Computed values

PBEsol run on Ga3AlN4 [Cm], -1.5% uniaxial strain along [001] finished: lattice constant a = 11.63 Å, lattice constant b = 3.180 Å, lattice constant c = 5.394 Å, density = 5.487 g/cm³, mean distance to the nearest neighbour = 1.913 Å, shortest distance from Ga to its first shell of neighbours = 1.926 Å
LDA run on Mg3P2 [P-3m1] finished: mean electron effective mass = 0.33 electron masses
GFN1-xTB (tight binding) run on AlB3N4 [Imm2] (remark: doubtful: it relaxed to a cell whose proportions differ from the given one's by over 8%) finished: volume = 11.6 Å³ per atom
PBE run on AgSn [P3m1] (remark: doubtful) finished: density of states within about 0.2 eV of the Fermi level = 0.345 states/eV per atom
PET-MAD-S 1.6 (machine-learned potential) run on orthorhombic W2C, +2.4% uniaxial strain along [001] finished: volume = 12.6 Å³ per atom
PBEsol run on Tl3AsSe2S [Cm], +1.6% uniaxial strain along [001], other dimensions held finished: hole mass (harmonic mean over directions) = 0.469 m_e
r2SCAN run on Ni2V3SbO8 [C2] finished: largest spin moment on one atom = 1.800 μB
PW91 run on MnCd [Pm-3m] finished: net magnetic moment = 0.00 μB per atom
PBE run on CoAgSi2 [Pmn21] finished: formation energy = 0.04 eV per atom
AM05+SOC run on VMo2N3 [P-3m1] (remark: doubtful: it includes the strain energy of another functional's geometry) finished: energy relative to the P-6m2 order = -12.06 meV/atom
PBE+U run on ZrMo2O8, sheet, +3.2% uniaxial strain in its plane, at right angles to a shortest lattice vector finished: ionization potential = 8.75 eV
MACE-MPA-0 (machine-learned potential) run on InGaAl2S6 [Cm] finished: bulk modulus = 65 GPa